We ran rev-vdW-DF2 on the C_Si defect 2.6 Å beneath the Si-terminated MnP-type RhSi(011) surface (axes b < a < c) and found that its height of the carbon atom over the uppermost atoms of the pristine surface is -2.57 Å, its C off-centering distance is 0.57 Å, its d_min(C–Rh) is 1.97 Å, its partial charge on C from Bader analysis is -0.45 e and its greatest distance moved by a host atom is 0.92 Å. We ran rev-vdW-DF2 on r²SCAN+rVV10 geometries on 1H-WSe2 monolayer, free-standing, with one top-side Se point vacancy and one Ga atom (remark: not checked against measurements; assumes that the spin changes freely) and found that its penetration barrier from above, relative to the landing site is 3.92 eV and its bottom-to-top penetration barrier (E_b) from the as-landed adsorbed state is 3.46 eV. When the reaction SiCl2I* → SiCl2* + I* on Si-terminated hexagonal MoSi2(10-11) is calculated with harmonic transition-state theory on optB88-vdW//rev-vdW-DF2 (remark: the same calculation in rev-vdW-DF2 missed its lab check on barriers; the surface itself rearranges), the log₁₀ of the forward rate constant k_f (s⁻¹) at 200 °C is 11.6, the log₁₀ of the forward rate constant k_f (s⁻¹) at 300 °C is 11.8, the log₁₀ of the forward rate constant k_f (s⁻¹) at 400 °C is 11.9 and the log10 of the reverse reaction rate per site in s⁻¹ at unit coverages and 300 °C is 4.9. We ran rev-vdW-DF2 on adsorbed H atom on the bare (110) surface of RuO2 (coverage 0.85 per nm²) and found that its length of the shortest adsorbate-to-surface H-O bond is 0.97 Å.